DFT results

Calculations on Cr3SBr7 in P3m1 with HSE06 yield a calculated Eg of 2.54 eV.
Calculations on Mg₂KCs₃F₉ in No. 164 with r²SCAN yield a calculated Eg of 0.00 eV.